rev-vdW-DF2//r2SCAN+rVV10 run on HF/Si(100) at a coverage of 6.8 HF per nm², starting from the clean p(2×2) buckled-dimer surface, removal of one surface atom as SiF3(g), periodic surface cell, 1.18 nm² in area (remark: not checked against measurements; a rebuilt layer, which a real surface needn't reach; an upper bound) finished: removal energy at the easiest site found, with any ligands taken from the surface = 3.17 eV